Calculated properties

| Crystal | Space group | Case | Theory | Remark | Result | experiment |
|---|---|---|---|---|---|---|
| BaMgLa2O5 | No. 71 | - | DFT-r2SCAN | without LO-TO splitting | top optical phonon 698 cm⁻¹ | - |
| ZrAl3-type Pd3In | - | - | SOGGA | - | volume 15.5 Å³ per atom | - |
| ordered ZrSi0.5Ge0.5O4 | No. 119 | - | HISS | - | lowest optical phonon at the zone centre (negative if imaginary) 137.3 cm⁻¹ | - |
| Cd4ZnSe2Te3 | R3m | - | PBE0+SOC | - | calculated smallest direct gap 1.418 eV | - |
| Na2HgSe2 | No. 139 | -1.6% (001) biaxial strain | DFT-r2SCAN | - | static permittivity 6.9 | - |
| Pb4CdTe2Se3 | No. 8 | - | DFT (LDA) | doubtful: it includes the strain energy of another functional's geometry | energy of mixing from Pb4CdTe5 and Pb4CdSe5 in the I4/m structure 20.21 meV/atom | - |
| CaNbB4 | No. 191 | - | DFT-PBEsol | - | elastic constant C33 364.9 GPa; elastic constant C44 168.2 GPa; Drude plasma energy (mean over directions) 4.435 eV; Drude plasma energy (in the basal plane) 4.894 eV; Drude plasma energy (along c) 3.331 eV; resistivity times mean free path, ρλ (mean over directions) 12.71 10⁻¹⁶ Ω m² | - |
| NaLiS | F-43m | - | DFT-PBEsol | - | shear modulus (Hill average) 13.48 GPa; Young's modulus (Hill average) 35.77 GPa; elastic constant C11 66.05 GPa; elastic constant C12 18.75 GPa; elastic constant C44 9.08 GPa | - |
| VNi | No. 65 | lattice fixed to that of VRh | DFT-HSE06 | - | calculated band gap 0.00 eV | - |
| NaLiTe | No. 62 | - | DFT-HSE06 | - | calculated smallest direct gap 3.160 eV | - |
| MgZnO2 | P3m1 | +1% biaxial strain in the (0001) plane | DFT-PBEsol | - | volume 11.9 Å³ per atom | - |
| ZrTa2Nb2 | No. 12 | - | r2SCAN+SOC | - | density of states within about 0.2 eV of the Fermi level 1.450 states/eV per atom | - |
| ordered CdS0.5Te0.5 | No. 166 | at p = 2 GPa | r2SCAN+rVV10 | - | lattice constant a 4.011 Å; lattice constant c 19.86 Å; density 6.922 g/cm³; mean distance to the nearest neighbour 2.799 Å; mean distance from the Cd site to its 6 nearest neighbours 2.850 Å | - |
| perovskite lanthanum lutetium oxide | - | +1% (001) biaxial strain | DFT-PBEsol | - | volume 14.5 Å³ per atom | - |
| Ti4MoCu3 | No. 123 | - | DFT-PBEsol | doubtful | density of states within about 0.2 eV of the Fermi level 1.030 states/eV per atom | - |
| Li2GaBSe4 | No. 82 | - | DFT-PBEsol | - | bulk modulus 46 GPa | - |
| LaYMo2N6 | No. 6 | - | r2SCANh | - | calculated band gap 2.22 eV | - |
| VTaNbC3 | No. 99 | - | DFT-r2SCAN | - | volume 10.6 Å³ per atom | - |
| ordered Ga0.4Sc0.4Al0.2N | No. 160 | at p = 9 GPa | GW (G0W0 from HSE06) | - | calculated smallest direct gap 2.780 eV | - |
| YSc2Rh3Ni6 | No. 12 | - | r2SCAN+rVV10 | - | density of states within about 0.4 eV of the Fermi level 0.744 states/eV per atom; spin polarisation near the Fermi level -38.05 %; largest spin moment on one atom 0.580 μB; energy of mixing from ScRhNi2 and YRhNi2 in the P4/mmm structure 7.274 meV/atom | - |
| Ti3Zn | I4/mmm | - | DFT-r2SCAN | without LO-TO splitting | top optical phonon 278 cm⁻¹ | - |
| Cs2PbH4 | No. 139 | - | DFT-HSE06 | - | density 4.605 g/cm³; mean distance to the nearest neighbour 2.600 Å; lattice constant a 4.673 Å; lattice constant c 15.75 Å; mean distance from the Pb site to its 6 nearest neighbours 2.346 Å | - |
| Au3Pd2In | No. 187 | - | DFT-HSE06 | - | calculated band gap 0.00 eV | - |
| TiTa2Si6 | No. 21 | - | r2SCAN+SOC | - | density of states within about 0.2 eV of the Fermi level 0.226 states/eV per atom | - |
| CaRu2SiGe | No. 107 | - | LAK | - | energy of formation -0.65 eV per atom | - |
| MgRhNi2C | P4/mmm | - | DFT-r2SCAN | - | resistivity times mean free path, ρλ (along c) 9.203 10⁻¹⁶ Ω m² | - |
| Na2TiTeO6 | R3 | -2.4% biaxial strain in the (0001) plane | DFT-PBEsol | - | energy relative to the unstrained cell 12.99 meV/atom; mean in-plane stress, positive in tension -7.087 GPa | - |
| ordered GaAs0.5Sb0.5 | No. 8 | uniaxially strained by +1.5% along [100] | r2SCAN+D4 | - | calculated smallest direct gap 0.378 eV | unstrained GaAs0.5Sb0.5 (alloy, F-43m): band gap 0.81 eV |
| CsRb2InBr4 | No. 10 | - | DFT (LDA) | - | volume 36.9 Å³ per atom | - |
| VTiGe | P-62m | - | DFT-HSE06 | - | density of states within about 0.2 eV of the Fermi level 0.514 states/eV per atom | - |
| GaAl2N3 | No. 21 | - | DFT-PBEsol | - | shear modulus (Hill average) 114.4 GPa; Young's modulus (Hill average) 287.7 GPa; Poisson's ratio (Hill average) 0.257; Vickers hardness (empirical estimate) 17.28 GPa; longitudinal speed of sound in a polycrystal 9.067 km/s | - |
| K2MgH3F | Immm | at 1.5 GPa | DFT-r2SCAN | - | longest distance from F to its first shell of neighbours 2.009 Å; change in volume -4.615 % | - |